Calculated properties

Within r2SCAN+SOC, the (010) surface of Ta5Mo3 [C2/m] (6.4 Å film) (remark: doubtful: it includes the strain energy of another functional's geometry) is found to have a specific surface energy of 3.41 J/m2. A La(Ca) center in IrMg3Ca2 [#194] (1 out of 12) was studied in vdW-DF (remark: doubtful: it includes the strain energy of another functional's geometry), where its ΔE_sub equals 0.01 eV. Within r²SCAN, the (10-11) surface of Ru4Ir [R-3m] (4.6 Å film) is found to have a workfunction of 4.99 eV. The (100) face of Pd2SrP4 [#139] (film 3.4 angstroms in thickness) was studied in LDA, where its calculated band gap Eg equals 0.00 eV. The (100) face of SnTiZr [#139] (film 5.9 angstroms in thickness) was studied in HISS (remark: doubtful), where its maximum atom-resolved spin moment equals 1.749 μ_B. The (100) face of Fr4OCl2 [#139] (film 11.6 angstroms in thickness) was studied in HSE06, where its specific surface energy equals 0.05 J/m2. Rh3Cu7 [C2/m] was studied in HISS, where its DOS within ~0.2 eV of EF equals 0.394 states/eV per atom. A neutral V(S) center (site 2 of 2) in Cu2SrGeS4 [#154] (supercell size: 24 atoms, reference: pure elements) was studied in r2SCAN+SOC, where its E_form equals 2.26 eV. Within r2SCAN+rVV10, GaZnAg [#107] is found to have a calculated band gap Eg of 0.00 eV. VS2H [R3m] was studied in r2SCAN+D3(BJ), where its strong optical absorption onset E_onset at 10 μm⁻¹ equals 2.216 eV, its reflectivity at 589 nm equals 44.80 %, its real part of the complex refractive index at 589 nm equals 5.046, its extinction coefficient k at 589 nm equals 0.093, its real part of the complex refractive index at 193 nm equals 1.049 and its extinction coefficient k at 193 nm equals 2.274. Within PBEsol, Ga2CuBa [#63] is found to have an elastic-constant Debye temperature TD of 247.0 K. Within HSE06, the (11-20) face of RhIrMg4Ge2 [#187] (film 6.4 angstroms in thickness) is found to have a workfunction of 4.09 eV.